Computed values

Compound; Space group; Theory; G_VRH [GPa]; VRH-averaged elastic modulus E [GPa]
Ge1 O4 Sn1; P21/c; MACE-MPA-0 (machine-learned potential); 102.2; 259.0